DFT results

When the reaction MoCl5 → MoCl4* + Cl* on clean NiAl(110) surface (0.92 nm² supercell, gas pressure 10 Pa) is calculated with transition-state theory on optB88-vdW//r2SCAN+rVV10 (remark: r2SCAN+rVV10 missed its lab check on sticking probabilities; a higher saddle may lie on the way; an upper limit; no saddle was found), the log10(r_net / s⁻¹) per site at 150 °C, competing reactions neglected is 4.2, the log10(r_net / s⁻¹) per site at 250 °C, competing reactions neglected is 4.1, the log10(r_net / s⁻¹) per site at 350 °C, competing reactions neglected is 4.1 and the log10(r_net / s⁻¹) per site at 450 °C, competing reactions neglected is 4.1.
When a surface Co atom (bonded to 7 Si, and to Al of the adsorbate; 0.6 Å below the adsorbate-free surface's top heavy atom) beside reacted AlMe2Cl (split into CH3AlCl (on Co and Si) and CH3 (on Si)) on adsorbate-free (111) surface of CoSi2 with Si/Co/Si as its top three atomic layers (surface concentration Γ = 0.91 nm⁻²) is calculated with r2SCAN+rVV10 (remark: other products may be lower), the d_min(Co–Si) is 2.26 Å, the longest Co–Si bond length is 2.34 Å and the surface–adsorbate Co–Al bond length is 2.34 Å.
We ran r2SCAN+rVV10 on the reaction O-H* + HfCl4 → O-HfCl3* + HCl at a full inhibitor layer of acetic acid (bound by AcOH + OH* → C2H3O2* + H2O; 3.4 per nm²) on OH-terminated a-WO3 (4.1 OH/nm²) as a model for tungsten native oxide (1.46 nm² supercell) (remark: not checked against measurements; from a constrained structure, not a true saddle; one patch of a glass that a learned potential made) and found that its energy of the transition state with respect to the separated reactants is 0.24 eV, its energy barrier with respect to the adsorbed state is 1.68 eV and its shift of the transition-state energy by the inhibitor, inhibited less uninhibited surface, each at its best site is 1.06 eV.
When the etch step (*O)Si(OH)3 + H2O(g) → *OH + Si(OH)4(g) (H2O breaking the last Si-O back bond, with a neighbouring group of the surface as the proton's relay; once the site has reacted with 1 H2O) on hydroxylated α-quartz SiO2(0001) (9.7 geminal silanols/nm²) (1.44 nm² surface cell) is calculated with r2SCAN+rVV10, the highest occupied orbital energy ε_HOMO of the slab relative to E_vac (post-step, any volatile product removed) is -8.13 eV, the bottom of the slab's unoccupied states relative to vacuum at the end of the step, with any evolved gas removed is -1.89 eV and the shift in the out-of-plane dipole per cell relative to the pre-step surface (positive toward vacuum, after reaction and loss of any volatile product) is -0.20 e Å.